First-principles data

orthorhombic Sc$_4$CS$_3$ in Cmmm, no. 65
functional: TM
electronic DOS in a window of about ±0.2 eV centered on the Fermi energy: 0.319 states/eV per atom

Mo3WO12 in P4
functional: DFT (PBEsol)
max. Γ phonon freq. (computed cell): 1027 cm^-1

rhombohedral MoSn$_2$S$_6$ in R$\bar{3}$, no. 148
functional: hybrid DFT (HSE06)
calculated VBM–CBM gap: 0.0 eV

rhombohedral LaAlO3 in R-3c, +1.5% shear strain between [1-100] and [11-20]
functional: GW (G0W0 from HSE06)
calculated smallest direct gap: 5.473 eV
lab value: unstrained LaAlO3 (perovskite, R-3c): band gap = 5.6 eV